First-principles data

crystal	space group	case	method	result
orthorhombic ordered Mg$_{2.5}$Cd$_{2.5}$Y	Pmmm, No. 47	superlattice, 1/1 stacking	DFT-r2SCAN	DOS near E$_{F}$ (about ±0.4 eV) 0.477 states/eV per atom
Zr4CoRh	P4/mmm	1 + 1 superlattice	DFT-PBEsol	DOS near E$_{F}$ (about ±0.4 eV) 0.965 states/eV per atom; spin polarization ratio near the Fermi energy -4.65 %; largest local spin magnetic moment μ$_{spin}$ 0.462 Bohr magnetons
cubic MoCr$_{2}$	Fd-3m, No. 227	-	DFT-r2SCAN	DOS near E$_{F}$ (about ±0.4 eV) 1.255 states/eV per atom
Cr2C	I4/mcm	-	r²SCAN+rVV10	DOS near E$_{F}$ (about ±0.4 eV) 0.797 states/eV per atom
tetragonal Ca$_{2}$MgGa$_{7}$	P-4m2, No. 115	-	DFT-PBEsol	DOS near E$_{F}$ (about ±0.4 eV) 0.260 states/eV per atom